Calculated properties

Rh<sub>2</sub>NiS<sub>4</sub> (No. 227) by r2SCAN meta-GGA → density 5.78 g/cm³, energy above competing phases -3 meV/atom, cohesive energy 4.50 eV/atom, states at Fermi level 0.55 per eV per atom
RuMnLiBr<sub>6</sub> (No. 149) by r²SCAN+U+rVV10 → density 4.94 g/cm³
TaULiO<sub>6</sub> (No. 149) by r2SCAN meta-GGA → density 7.16 g/cm³, energy above competing phases 123 meV/atom, cohesive energy 6.51 eV/atom
TaAu<sub>2</sub>LiS<sub>4</sub> (No. 10) by HSE06+D3 → density 7.71 g/cm³, energy above competing phases 155 meV/atom
La2ZnSi2 (P63/mmc) by r2SCAN meta-GGA → density 5.16 g/cm³, energy above competing phases 91 meV/atom, cohesive energy 4.40 eV/atom, states at Fermi level 0.42 per eV per atom
OsTa<sub>3</sub> (No. 223) by r2SCAN meta-GGA → density 17.94 g/cm³, energy above competing phases -68 meV/atom, cohesive energy 8.37 eV/atom, states at Fermi level 0.60 per eV per atom
AlLiK<sub>2</sub>H<sub>6</sub> (No. 164) by r2SCAN meta-GGA → density 1.48 g/cm³, energy above competing phases 14 meV/atom, cohesive energy 2.44 eV/atom [measured: AlLiK2H6 (R-3m): density = 1.571 g/cm³]
AgNaBr<sub>4</sub> (No. 2) by r²SCAN+rVV10 → density 4.34 g/cm³, energy above competing phases 55 meV/atom, cohesive energy 2.40 eV/atom